| formula | symmetry | system | functional | remark | surface energy σ [J m-2] | experiment |
|---|---|---|---|---|---|---|
| Bi2O2S | I4/mmm | (100) surface, 7.6 Å film | PBE+D3 | - | 0.72 | - |
| CrB-type BaPb(001) surface | - | 7.2 Å slab | PET-OMat-S (machine-learned potential) | - | 0.42 | - |
| PtS2 | Pa-3 | (001) surface, 8.7 Å film | DFT (r2SCAN) | doubtful: the cells may differ in a second way, such as a distortion that only some of them made, so their differences needn't come from the stated change | -0.35 | - |
| CrB-type SrSi(001) surface | - | 12.2 Å slab | SevenNet-l3i5 (machine-learned potential) | - | 0.59 | - |
| fcc Pt(110) surface | - | 5.6 Å slab | DFT-LDA | doubtful: it includes the strain energy of another functional's geometry | 2.53 | Pt (Fm-3m): mean surface energy 2.28 J/m² (polycrystal) |
| fluorite-type NiSi2(111) surface | - | 15.7 Å slab | SevenNet-0 (machine-learned potential) | - | 0.77 | - |
| Pb2SnSe3(11-20) surface | No. 164 | 8.5 Å slab | RPBE | doubtful: it includes the strain energy of another functional's geometry | 0.11 | - |
| K4ZnPAs(11-20) surface | No. 160 | 14.1 Å slab | DFT (PBEsol) | - | 0.32 | - |
| HfTaN2 | P-6m2 | (11-20) surface, 6.1 Å film | DFT (PBE) | - | 2.27 | - |
| SrGa2Al2(010) surface | No. 44 | 8.9 Å slab | DFT (PBE) | doubtful: it includes the strain energy of another functional's geometry | 0.75 | - |
| BaPtSb | P-6m2 | (11-20) surface, 4.6 Å film | DFT (PBE) | - | 0.55 | - |
| SbPO4(010) surface | No. 11 | 10.9 Å slab | DFT (PBEsol) | - | 0.18 | - |
| TaNbC(11-20) surface | No. 156 | 6.2 Å slab | DFT (r2SCAN) | - | 3.54 | - |
| Ga2AlAs3 | P3m1 | (11-20) surface, 8.0 Å film | DFT (PBEsol) | - | 0.71 | - |
| SnSb(100) surface | No. 123 | 12.4 Å slab | PET-MAD-S 1.6 (machine-learned potential) | - | 0.30 | - |
| trigonal Te(0001) surface | No. 152 | 17.9 Å slab | PET-MAD-S 1.6 (machine-learned potential) | - | 0.50 | - |